When Bi$_4$Po$_3$S$_3$ (R3m, rhombohedral) is calculated with r2SCAN+rVV10, the ab-plane effective electron mass is 0.21 m_e and the electron effective mass along c is 0.34 m_e.

We ran r2SCAN+rVV10 on Y$_3$AsSe$_6$ (Cmc2$_1$, orthorhombic) and found that its effective mass of electrons along the crystallographic a axis is 0.46 m_e, its conduction-band effective mass along b is 0.52 m_e and its electron effective mass along c is 1.8 m_e.

When Ba$_2$ZnCl$_6$ (P2$_1$/c, monoclinic) is calculated with r2SCAN+rVV10, the conduction-band effective mass along b is 0.65 m_e, the electron mass 10° off the c-axis is 0.78 m_e and the effective mass of electrons at an angle of 10° to the normal of the (100) plane is 0.93 m_e.

We ran r2SCAN+rVV10 on C$_{16}$H$_{20}$F$_{12}$O$_4$ (P$\bar{1}$, triclinic) and found that its electron effective mass along a direction 7° from [011] is 1.1 m_e, its m$_e$* at 7° from a is 2.4 m_e and its electron effective mass along a direction 6° from [01$\bar{1}$] is 15 m_e.

When Sr2EuI6 (C2/m) is calculated with r2SCAN+rVV10, the conduction-band effective mass along b is 0.40 m_e, the electron mass 3° off the ab-plane normal is 0.68 m_e and the m$_e$* at 3° from a is 1.3 m_e.

We ran DFT (r2SCAN) on KLu(CO$_3$)$_2$ (C2/c, monoclinic) and found that its effective mass of electrons at an angle of 5° to the normal of the (100) plane is 1.0 m_e, its conduction-band effective mass along b is 1.1 m_e and its electron mass 5° off the c-axis is 2.8 m_e.

We ran r2SCAN+rVV10 on C6H6BrN5 (P21) and found that its effective mass of electrons along the crystallographic a axis is 3.1 m_e and its conduction-band effective mass along b is 15 m_e.

We ran r2SCAN+rVV10 on C16H12N3O4Re (P-1) and found that its effective electron mass at 19° to the b* axis is 9.1 m_e, its m$_e$* at 19° from a is 20 m_e and its electron mass 13° off the ab-plane normal is 29 m_e.

When Er$_4$Si$_2$O$_7$S$_3$ (I4$_1$/amd, tetragonal) is calculated with DFT (r2SCAN), the ab-plane effective electron mass is 1.7 m_e and the electron effective mass along c is 0.94 m_e.

When Cs2MnAuBr6 (I4/mmm) is calculated with r2SCAN+U+rVV10, the ab-plane effective electron mass is 0.36 m_e and the electron effective mass along c is 15 m_e.

When Cs2TlScBr6 (R-3) is calculated with r2SCAN+rVV10, the ab-plane effective electron mass is 2.9 m_e and the electron effective mass along c is 4.4 m_e.

We ran r2SCAN+rVV10 on Na$_3$Tl$_3$PbCl$_8$ (R$\bar{3}$m, rhombohedral) and found that its ab-plane effective electron mass is 0.56 m_e and its electron effective mass along c is 0.68 m_e.

We ran r2SCAN+U+rVV10 on TlCdVBr$_6$ (C2, monoclinic) and found that its effective mass of electrons at an angle of 20° to the normal of the (100) plane is 4.0 m_e, its electron mass 20° off the c-axis is 11 m_e and its conduction-band effective mass along b is 14 m_e.

When RbGdZnTe3 (Cmcm) is calculated with r2SCAN+rVV10, the effective mass of electrons along the crystallographic a axis is 1.4 m_e, the electron effective mass along c is 3.5 m_e and the conduction-band effective mass along b is 12 m_e.

When UI₂Cl (#63) is calculated with r2SCAN+rVV10, the effective mass of electrons along the crystallographic a axis is 0.31 m_e, the conduction-band effective mass along b is 2.5 m_e and the electron effective mass along c is 2.6 m_e.

We ran r2SCAN+U on Co2(OH)3Br (C2/m) and found that its conduction-band effective mass along b is 34 m_e.

When AcGaZrO$_5$ (C2/c, monoclinic) is calculated with DFT (r2SCAN), the conduction-band effective mass along b is 0.41 m_e, the effective mass of electrons at an angle of 12° to the normal of the (100) plane is 0.48 m_e and the electron mass 12° off the c-axis is 0.53 m_e.

When RbGdCdS$_3$ (Cmcm, orthorhombic) is calculated with r2SCAN+rVV10, the electron effective mass along c is 11 m_e and the effective mass of electrons along the crystallographic a axis is 17 m_e.

When Sr4AsSe2Cl (I4/mmm) is calculated with r2SCAN+rVV10, the ab-plane effective electron mass is 0.39 m_e and the electron effective mass along c is 0.44 m_e.

We ran DFT (r2SCAN) on cesium hexafluoroantimonate (CsSbF$_6$) (R$\bar{3}$m, rhombohedral) and found that its ab-plane effective electron mass is 0.85 m_e and its electron effective mass along c is 0.94 m_e.

When LaBiOTe$_2$ (P4/nmm, tetragonal) is calculated with r2SCAN+rVV10, the ab-plane effective electron mass is 0.13 m_e and the electron effective mass along c is 26 m_e.

When YZr4O9 (P1) is calculated with DFT (r2SCAN), the m$_e$* at 26° from b is 2.3 m_e, the electron mass 40° off the c-axis is 2.7 m_e and the electron mass 38° off the ab-plane normal is 5.0 m_e.

We ran r2SCAN+rVV10 on La$_2$SiCl$_2$ (P$\bar{3}$m1, trigonal) and found that its ab-plane effective electron mass is 0.33 m_e and its electron effective mass along c is 0.62 m_e.

When LiAg$_2$NbSe$_4$ (P$\bar{4}$2m, tetragonal) is calculated with r2SCAN+rVV10, the ab-plane effective electron mass is 1.9 m_e and the electron effective mass along c is 0.77 m_e.